formula; case; theory; remark; result
a Ga dangling bond (backed by two As and one O) near the interface of Al2O3 on cation-terminated In0.5Ga0.5As(001); 0.3 Å into the In0.5Ga0.5As from interface 2, the lower cation-terminated (001) face of In0.5Ga0.5As against Al2O3, Fermi level at the VBM of In0.5Ga0.5As, against H2 molecules; HISS; "one site in one model; its depth differs with its charge; not checked against measurements"; formation energy from the H-passivated site (charge -1) 2.07 eV
a Ga dangling bond (backed by three N) near the interface of SiO2 on GaN(1-100); 0.6 Å into the GaN from interface 1, Fermi level at the VBM of GaN, against H2 molecules; HISS; "one site in one model; not checked against measurements"; "formation energy from the H-passivated site (charge +1) -2.10 eV; formation energy from the H-passivated site (charge 0) 1.19 eV; formation energy from the H-passivated site (charge -1) 5.50 eV"
an N dangling bond (backed by two Si) near the interface of Si2N2O on Si(001); 4.6 Å into the amorphous Si2N2O from interface 1, Fermi level at the VBM of Si, against H2 molecules; DFT-r2SCAN; "one site in one model; not checked against measurements"; formation energy from the H-passivated site (charge -1) 1.71 eV
a Si dangling bond (backed by two Si and one O) near the interface of Al-doped HfO2/SiO2 on Si(001); 0.5 Å into the Si from interface 4, the lower (001) face of Si against SiO2, Fermi level at the VBM of Si, against H2 molecules; HISS; "one site in one model; not checked against measurements"; "formation energy from the H-passivated site (charge +1) 1.06 eV; formation energy from the H-passivated site (charge 0) 1.45 eV; formation energy from the H-passivated site (charge -1) 2.94 eV"
In dangling-bond defect (two In–P back bonds, one In–O) in the interfacial region of Al2O3 on In-terminated InP(001); 0.3 Å into the InP from interface 2, the lower cation-terminated (001) face of InP against Al2O3, Fermi level at the VBM of InP, against H2 molecules; HISS; "one site in one model; not checked against measurements"; "formation energy from the H-passivated site (charge 0) 0.51 eV; formation energy from the H-passivated site (charge -1) 2.43 eV"
an O dangling bond (backed by one Si) near the interface of SiO2 on Si(001); 4.0 Å into the amorphous SiO2 from interface 1, Fermi level at the VBM of Si, against H2 molecules; DFT-HSE06; "one site in one model; not checked against measurements"; formation energy from the H-passivated site (charge -1) 2.38 eV
C DB with three Si nearest neighbours near the interface of SiO2/4H-SiC, polar faces; 0.9 Å into the 4H-SiC from interface 2, the C face, (000-1), of 4H-SiC against SiO2, Fermi level at the VBM of 4H-SiC, against H2 molecules; HISS; "one site in one model; not checked against measurements"; "formation energy from the H-passivated site (charge +1) 2.27 eV; formation energy from the H-passivated site (charge 0) 2.18 eV; formation energy from the H-passivated site (charge -1) 4.49 eV"
Ga dangling bond back-bonded to three N atoms near the interface of Si3N4 on the polar faces of Al0.25Ga0.75N; 0.6 Å into the Al0.25Ga0.75N from interface 1, the metal face, (0001), of Al0.25Ga0.75N against Si3N4, Fermi level at the VBM of Al0.25Ga0.75N, against H2 molecules; DFT-r2SCAN; "one site in one model; not checked against measurements"; "formation energy from the H-passivated site (charge +1) -0.98 eV; formation energy from the H-passivated site (charge 0) 1.21 eV"
As dangling-bond defect (two As–Ga back bonds, one As–Al) in the interfacial region of Al2O3 on As-terminated GaAs(001); 1.0 Å into the GaAs from interface 2, the lower As-terminated (001) face of GaAs against Al2O3, Fermi level at the VBM of GaAs, against H2 molecules; HISS; "one site in one model; not checked against measurements"; "formation energy from the H-passivated site (charge +1) -1.17 eV; formation energy from the H-passivated site (charge -1) 1.35 eV"
Ge dangling bond with mixed back-bonding (two Si, one Ge) near SiO2-covered relaxed Si0.5Ge0.5(001); 1.4 Å into the Si0.5Ge0.5 from interface 1, Fermi level at the VBM of Si0.5Ge0.5, against H2 molecules; DFT-r2SCAN; "one site in one model; not checked against measurements"; "formation energy from the H-passivated site (charge +1) 0.98 eV; formation energy from the H-passivated site (charge 0) 0.75 eV; formation energy from the H-passivated site (charge -1) 1.13 eV"
N DB with two Si back bonds near the Si3N4/GaN interfaces on the polar faces; 3.4 Å into the amorphous Si3N4 from interface 2, the N face, (000-1), of GaN against Si3N4, Fermi level at the VBM of GaN, against H2 molecules; DFT-r2SCAN; "one site in one model; not checked against measurements"; "formation energy from the H-passivated site (charge 0) 1.93 eV; formation energy from the H-passivated site (charge -1) 3.20 eV"
near-interface O dangling bond back-bonded to three Hf for amorphous HfO2 on monolayer MoS2; 1.5 Å into the amorphous HfO2 from interface 2, Fermi level at the VBM of monolayer MoS2, against H2 molecules; HSE06+D3(BJ); "one site in one model; the defect moves or rebonds away from this site; not checked against measurements"; formation energy from the H-passivated site (charge +1) 1.91 eV